tetragonal sodium silver chromium oxide NaAgCrO4 (I-4, no. 82) by HSE → density 3.287 g cm⁻³, mean nearest-neighbour (NN) spacing 1.833 Å, unit-cell edge length a 5.466 Å, unit-cell parameter c 8.349 Å, ⟨d_NN⟩ (Na site, 4-fold coordination) 2.316 Å
AlAsS2 (P2/c) by GGA-PBEsol → density 3.611 g cm⁻³, mean nearest-neighbour (NN) spacing 2.396 Å, unit-cell edge length a 7.904 Å, b-axis lattice constant 3.396 Å, unit-cell parameter c 5.875 Å, lattice parameter β (conventional cell) 104.5 degrees
orthorhombic intermetallic Hf4IrRhCo2 (Amm2, no. 38) by GGA-PBEsol → density 14.17 g cm⁻³, mean nearest-neighbour (NN) spacing 2.673 Å, unit-cell edge length a 4.238 Å, b-axis lattice constant 3.243 Å, unit-cell parameter c 19.21 Å, average distance from the Hf site to the atoms in its nearest-neighbour shell 2.855 Å
orthorhombic O (Cmme, no. 67) by r2SCAN+D3(BJ) → density 2.255 g cm⁻³, unit-cell edge length a 2.999 Å; vs observed: O2 (solid): density 1.542 g/cm³ (4.2 K)
rhombohedral erbium aluminum hydride ErAlH6 (R-3m, no. 166) by GGA-PBEsol → density 5.210 g cm⁻³, mean nearest-neighbour (NN) spacing 1.786 Å, unit-cell edge length a 6.127 Å, unit-cell parameter c 5.892 Å, ⟨d_NN⟩ (Er site, 12-fold coordination) 2.241 Å
Rb2PdH6 (Fm-3m), +0.5% biaxial strain in the (001) plane by HSE → density 2.962 g cm⁻³, mean nearest-neighbour (NN) spacing 1.948 Å, shortest Pd–neighbor distance in the first coordination shell 1.624 Å, maximum distance from Pd to its first-shell neighbors 1.625 Å, strain perpendicular to the (001) plane -0.384 %
ZrV2C (Cmcm) by r²SCAN → density 6.623 g cm⁻³, mean nearest-neighbour (NN) spacing 2.281 Å, unit-cell edge length a 3.175 Å, b-axis lattice constant 9.247 Å, unit-cell parameter c 7.005 Å, ⟨d_NN⟩ (Zr site, 15-fold coordination) 2.867 Å
orthorhombic intermetallic Mo2CuCo5 (Amm2, no. 38) by r²SCAN (remark: doubtful: a missing or small moment may come from starting with too little spin, or none) → density 10.03 g cm⁻³, mean nearest-neighbour (NN) spacing 2.474 Å, unit-cell edge length a 4.093 Å, b-axis lattice constant 5.120 Å, unit-cell parameter c 8.695 Å, ⟨d_NN⟩ (Cu site, 12-fold coordination) 2.528 Å
tetragonal intermetallic YSc4Ir5 (P4/mmm, no. 123), +1.6% biaxial strain in the (001) plane by r²SCAN → density 11.60 g cm⁻³, mean nearest-neighbour (NN) spacing 2.811 Å
trigonal hafnium tin platinum sulfide HfSnPtS6 (P3m1, no. 156) by r2SCAN+D3(BJ) → density 5.944 g cm⁻³, mean nearest-neighbour (NN) spacing 2.495 Å, unit-cell edge length a 3.603 Å, unit-cell parameter c 17.01 Å, ⟨d_NN⟩ (S site, 3-fold coordination) 2.495 Å
trigonal Ga3B3As4Sb2 (P3m1, no. 156) by r²SCAN → density 5.502 g cm⁻³, mean nearest-neighbour (NN) spacing 2.253 Å, unit-cell edge length a 3.809 Å, unit-cell parameter c 18.85 Å, ⟨d_NN⟩ (B site, 4-fold coordination) 2.271 Å
triclinic ZnIn3AsSe4 (P1, no. 1), P1 order with 44% unlike pairs by HSE → density 5.232 g cm⁻³, mean nearest-neighbour (NN) spacing 2.544 Å, unit-cell edge length a 7.197 Å, b-axis lattice constant 7.200 Å, unit-cell parameter c 11.00 Å